Calculated properties

compound; symmetry; functional; electron effective mass [mₑ]
rhombohedral CdAlSbPo; R3m; r2SCAN+rVV10; 0.06
triclinic NaCuSc2Cl8; P-1; r2SCAN+rVV10; 2.00
monoclinic SrV6O11; Cc; r2SCAN+U; 3.60
rhombohedral NaBa3IrO6; R-3c; r2SCAN; 7.40
CsTlCO3; C2/m; r2SCAN; 1.20
orthorhombic La2CuO4; -; r2SCAN; 1.70
hexagonal CoO; -; r2SCAN+U; 0.39
monoclinic NaBS2O8; P2/c; r2SCAN; 0.60
monoclinic SrTi2F10; C2/c; r2SCAN; 6.30
cubic RaPb3Cl8; Pm-3m; r2SCAN+rVV10; 0.47
rhombohedral Ga3AlO6; R-3; r2SCAN; 0.30
monoclinic C11H10BrNO2; P2_1; r2SCAN+rVV10; 5.20
monoclinic Na3La2CeS6; C2/m; r2SCAN+rVV10; 0.90
orthorhombic CdV2O(PO4)2; Pnma; r2SCAN+U; 6.30
orthorhombic TlAg2PdF8; Cmmm; r2SCAN; 1.20
orthorhombic Zn3Mn2O7; Cmc2_1; r2SCAN+U; 1.00